With PET-OMat-S+D3(BJ) (machine-learned potential), we obtain for Zr3S4Se2 in C2/m a ΔH$_f$ of -1.56 eV per atom.
Calculations on hexagonal La2O3 in P-3m1 with PBE+D4 (remark: doubtful: it includes the strain energy of another functional's geometry) yield a ΔH$_f$ of -3.58 eV per atom. In the lab, it shows a formation enthalpy of -1790 kJ/mol (A-type hexagonal, 298 K).